Li2UBr6 in P-31c
functional: r²SCAN+D3(BJ)
remark: not the ground state
magnetic moment: 0.22 μB per atom

FrAuSe in Cmcm, No. 63, Hg dopant on an Au site (Hg(Au)), 12.5% Hg doping
functional: DFT-HSE06
remark: doubtful
computed widest gap near the Fermi level: 0.972 eV

SrRuP in P4/nmm, No. 129, neutral Ru self-interstitial (Ru(i)), 24-atom supercell, elemental reference states
functional: optB88-vdW
formation energy: 1.47 eV

RuRh2Pt6 in C2/m, No. 12, (010) facet, 7.7 Å thin film
functional: HSE03
remark: doubtful: it includes the strain energy of another functional's geometry
surface energy: 2.29 J/m²

Mg2Rh3Ge2 in R-3m
functional: r²SCAN-L
density of states within about 0.4 eV of the Fermi level: 0.412 states/eV per atom

Sc5Ru4In in P4/mmm, (101) surface, 9.4 Å film
functional: DFT-HSE06
remark: doubtful
density of states within about 0.2 eV of the Fermi level: 0.543 states/eV per atom

CuAg3Si2S2Se4 in P1
functional: DFT-r2SCAN
volume: 22.3 Å³ per atom

HfSi in C2/c
functional: DFT-r2SCAN
elastic Debye temperature: 408.9 K

MgMnZn6 in Amm2, No. 38
functional: PET-OMat-S (machine-learned potential)
remark: doubtful: it relaxed to a cell whose proportions differ from the given one's by over 8%
volume: 15.2 Å³ per atom

Sc2Ag2C in R-3m, No. 166
functional: r²SCAN+rVV10
computed band gap: 0.00 eV

SrInAlGe2 in P3m1, No. 156, Ga dopant on an Al site (Ga(Al)), 1 of 9 replaced
functional: DFT-r2SCAN
lattice constant a: 4.372 Å
lattice constant c: 7.558 Å
mean distance from the doped site to its 4 nearest neighbours: 2.712 Å
change in volume per atom: -0.008 %

Te2As2S in R-3m, No. 166
functional: r²SCAN+rVV10
electron effective mass: 0.11 electron masses